Compound  Symmetry  System  Method  Remark  γ_surf [J/m²]
Mo₄Cr₅  I4/mmm  (110) surface, film thickness 6.3 Å  DFT (LDA)  doubtful: it includes the strain energy of another functional's geometry  3.3